boundary diffusion of Si in hcp Ru along the (10-12)[1-210] symmetric tilt boundary | DFT (PBEsol) (remark: the same calculation in r2SCAN missed its lab check; may depend on the cell's width) | migration energy of the Si interstitial or interstitialcy along [10-1-1] 3.14 eV